Computed values

Task: estimate the r²SCAN result for BiCu16Hg8Si7Te31I in Cm, no. 8.
Answer: calculated density 6.46 g/cc, energy above the convex hull of competing phases 25 meV atom⁻¹ and energy of cohesion 2.84 eV per atom

Task: estimate the r²SCAN result for HgAl4 in Cmcm, no. 63.
Answer: magnetization M 0.00 μB/atom

Q: What does r²SCAN give for the (010) Ta3Fe4AlSb2 surface in Imm2, no. 44 (no spin)?
A: The WF is 4.23 eV.

Q: What does r2SCAN+rVV10 give for ZnInAl2AsSe4 in P1, no. 1?
A: The G-modulus is 26 GPa and the Young's modulus of elasticity is 65 GPa.

Task: estimate the r2SCAN+rVV10 result for BiBS3 in R-3.
Answer: bulk elastic modulus 31 GPa

Q: What does r2SCAN+rVV10, at 300 K with vibrations give for CsScTe2 in R-3m, no. 166?
A: The r2SCAN volume at 300 K including vibrational effects is 35.95 Å^3/atom.

Task: estimate the r²SCAN result for Li2CuAl in F-43m, no. 216.
Answer: G-modulus 37 GPa and Young's modulus of elasticity 91 GPa

Task: estimate the HSE result for ThPtSn in F-43m, no. 216.
Answer: calculated minimum vertical gap between the valence and conduction bands 1.24 eV and bandgap calculated with spin–orbit coupling (SOC) 0.97 eV